According to PBEsol, RbICl<sub>2</sub> (space group P6<sub>3</sub>/mmc, hexagonal) has a directionally averaged hole effective mass (harmonic mean) of 2.076 m₀, a C11 of 10.25 GPa, a C12 of 6.76 GPa, a C13 of 8.22 GPa and a C33 of 16.64 GPa.

According to r2SCAN, Cd<sub>3</sub>In<sub>2</sub>GaP<sub>3</sub>Se<sub>3</sub> (space group Cm, monoclinic) (ε<sub>biax</sub> = -0.8% in the (010) plane) has a strain energy per atom of 1.203 meV/atom and an avg. in-plane stress (+ = tension) of -0.931 GPa.